Crystal; Symmetry; Theory; Result; experiment
Ta₂KS₄; P2/m; r2SCAN+rVV10; "lowest principal plasma energy 0.85 eV; solar absorptivity of a planar surface 56 %; localised surface plasmon Q factor (−ε_1/ε_2) for 633 nm light 0.21; R at 633 nm 44 %"; -
Cs2HgPdBr6; I4/mmm; r2SCAN+rVV10; "mass per unit volume 5.26 g cm⁻³; cohesive energy (E_coh) 2.73 eV per atom"; -
Bi2SnS4; R-3m; DFT-HSE06; calculated smallest direct band-gap energy E_g,dir 1.27 eV; -
In₂CaTe₄; Cccm; r2SCAN+rVV10; cell volume per atom 33.9 Å3/atom; -
Rb2Al2As2O7; P-3m1; DFT-r2SCAN; E_form -2.32 eV per atom; -
TaZr₂YO₈; I4̄2m; DFT-r2SCAN; magnetization M 0.00 μB per atom; -
Ta3Ge; I-4; DFT-r2SCAN; "spin polarization of the current (negative for minority spin) 0.0 %; minimum plasma frequency over all directions 1.41 eV; ω_p (maximum over directions) 1.77 eV; resistivity–mean free path product 34.4 10⁻¹⁶ Ω m²; ρ_0λ along the optimal transport axis 31.5 10⁻¹⁶ Ω m²; (ρλ)_max (worst axis) 42.1 10⁻¹⁶ Ω m²"; -
PrPd5Cu2; I4/mmm; DFT-PBEsol; cell volume per atom 15.4 Å3/atom; -
In₇Ni₂Lu; I4/mmm; DFT-r2SCAN; E_form -0.30 eV per atom; -
CeCdP₂O₈; I4̄m2; DFT-HSE06; calculated bandgap 3.14 eV; -
SnZr₂Sb₃; P4̄m2; PBEsol, Reuss's bound at 300 K; PBEsol Reuss bulk modulus K_R at 300 K 91 GPa; -
ScTeI; P2₁/m; r2SCAN+D4; "smallest energy separation to the next band among states near the valence band maximum 0.02 eV; hole effective mass in the lightest direction 0.45 mₑ; m_h* along the heaviest direction 1.16 mₑ; splitting between the top two valence bands at the VBM 0.09 eV; ratio of largest to smallest in-plane hole effective mass 2.6; lightest in-plane hole effective mass 0.45 mₑ"; -
ZnP2S3; P-1; r2SCAN+rVV10 with independent particles and HSE06's gap; "independent-particle electronic dielectric constant 6.53; variation of the optical absorption onset with polarisation 1.38 eV; maximum theoretical power conversion efficiency (PCE) of a solar absorber layer 500 nm thick 26.6 %; abs. coeff. (589 nm) 3.02 per μm"; -
AuHf₂N; P6₃/mmc; DFT-PBEsol; cell volume per atom 15.5 Å3/atom; -
AlAuLa; I4₁md; DFT-r2SCAN; cell volume per atom 25.0 Å3/atom; -
Ti₂Hf₃ScC; R3m; linear response in PBEsol; electron-phonon interaction constant λ 0.43; -
In₂PbS₄; Fd3̄m; r2SCAN+rVV10; conduction-band effective mass 0.48 mₑ; -
Ti3NbSb2; P-4m2; DFT-PBEsol; "mass per unit volume 7.18 g cm⁻³; density of states at the Fermi level 0.84 per eV per atom"; -
NbTi₂N₃; P6₃/mmc; DFT-r2SCAN; "r2SCAN logarithmically averaged phonon energy ħω_log 33.5 meV; clean-limit London penetration depth (r2SCAN) 79 nm; intrinsic coherence length ξ_0 from r²SCAN 71 nm; relative spread of the superconducting gap Δ_k across the Fermi surface in r2SCAN 66 %; electron–phonon coupling constant times mean square phonon energy in r2SCAN 946 meV²"; -
Zr₂BN; Cmcm; r2SCAN, Reuss's bound at 300 K; r2SCAN-calculated K_Reuss at 300 K 203 GPa; -
NaTl2GaSb2; Ibam; r2SCAN+rVV10; calculated bandgap 0.00 eV; -
SbSe₂; P3̄m1; isotropic Eliashberg theory in PBEsol; isotropic Eliashberg T_c 6.2 K; -
NaMg2Se2Cl; Cmc21; DFT-HSE06; calculated smallest direct band-gap energy E_g,dir 3.52 eV; -
arsenious sulfide; P2₁; r2SCAN+rVV10; E_form -0.16 eV per atom; As2S3 (amorphous): formation enthalpy = -66.9 kJ/mol (298.15 K)